Computed values

crystal & space group & case & theory & remark & Fermi-contact hyperfine coupling a for silicon-29 [MHz] & ²⁹Si dipolar hyperfine coupling T (A∥ = a$_{iso}$ + 2T) [MHz] \\
\hline
diamond cubic Si & Fd-3m & Ag on Si's site, charge 0, spin 1/2, about Cs symmetry, nucleus: Si with 4 Si at 2.35 to 2.36 Å, 3.78 Å from the atom with the most spin, mean of 4 alike & HSE06 & not the lowest state that a search found; not HSE06's ground state; may be spin-contaminated; sensitive to the k-mesh; rough, as it's sensitive to the k-mesh; the isotropic part lacks core polarization & -20.6 & -4.45 \\